DFT results

Ca₄SnBi in #99, on the lattice of Ca4AlBi / r²SCAN / average distance from each atom to its closest neighbor: 3.233 Å / mean Sn-site bond distance (CN = 9): 3.351 Å
Al₄Te₂SeS in #156, on the lattice of Ga4Te2SeS / PBE+D3(BJ) / average distance from each atom to its closest neighbor: 2.521 Å / mean Al-site bond distance (CN = 4): 2.544 Å
TiSiO₄ (titanium orthosilicate) in #5, +2% biaxial strain in the (010) plane, other dimensions held / PBEsol / average distance from each atom to its closest neighbor: 1.693 Å / min. Ti–1NN distance: 1.793 Å / longest center-to-vertex distance in the Ti coordination polyhedron: 1.822 Å
KGaSSe, 2D form / PBE / average distance from each atom to its closest neighbor: 2.792 Å / out-of-plane distance between the outermost atoms: 5.528 Å / a-axis lattice constant: 4.567 Å / mean K-site bond distance (CN = 4): 3.263 Å
PbCdSSe in #25, on the lattice of PbZnSSe / r²SCAN / average distance from each atom to its closest neighbor: 2.560 Å / mean Cd-site bond distance (CN = 4): 2.518 Å
Hf₂Nb₃CN₄ in #8, +4.5% shear strain between [001] and [010] / PBEsol / average distance from each atom to its closest neighbor: 2.163 Å / min. N–1NN distance: 2.152 Å / longest center-to-vertex distance in the N coordination polyhedron: 2.364 Å
La2ScInO6 in P21/c, +3.38% shear strain between [010] and [001] / PBE / average distance from each atom to its closest neighbor: 2.188 Å / min. La–1NN distance: 2.377 Å / longest center-to-vertex distance in the La coordination polyhedron: 3.056 Å
TiMoCu in #216, on the lattice of TiMoAl / r²SCAN / average distance from each atom to its closest neighbor: 2.637 Å / mean Cu-site bond distance (CN = 4): 2.637 Å
YMn3Nb3Ge6 in P6mm, +1.6% biaxial strain in the (0001) plane, other dimensions held / PBEsol / average distance from each atom to its closest neighbor: 2.581 Å / min. Nb–1NN distance: 2.734 Å / longest center-to-vertex distance in the Nb coordination polyhedron: 2.833 Å
Fe2NiNO in I4mm, -2.4% biaxial strain in the (100) plane, other dimensions held / PBE / average distance from each atom to its closest neighbor: 1.906 Å / min. Fe–1NN distance: 1.957 Å / longest center-to-vertex distance in the Fe coordination polyhedron: 2.063 Å
AlN (aluminum nitride), 2D form / PBEsol / average distance from each atom to its closest neighbor: 1.798 Å / out-of-plane distance between the outermost atoms: 0.000 Å / a-axis lattice constant: 3.115 Å / mean Al-site bond distance (CN = 3): 1.798 Å
Ga₆Te₃Se₂S, 2D form, +3% biaxial strain in its plane / PBE / average distance from each atom to its closest neighbor: 2.528 Å / out-of-plane distance between the outermost atoms: 5.058 Å / min. Se–1NN distance: 2.512 Å / longest center-to-vertex distance in the Se coordination polyhedron: 2.574 Å